DFT results

With r²SCAN+D3(BJ), we obtain for AlGa5N6 in P-6m2, no. 187 a theoretical smallest direct gap of 2.228 eV.